At the r²SCAN+rVV10 level, ZnEt2 adsorbed on GaN(10-10), with one F on each top Ga and one H on each top N (coverage 1.01 per nm², intact) shows a shortest bond from adsorbate Zn to surface F of 2.47 Å and a largest change in Zn-C bond length on adsorption of 0.021 Å.